With r²SCAN, against HSE06's band edges, we obtain for a Zn_Al center in tetragonal CuAlI4 (I-4) an acceptor charge transition level referenced to the VBM of 1.13 eV and a depth of the defect's deepest level from the nearer band edge of 1.13 eV.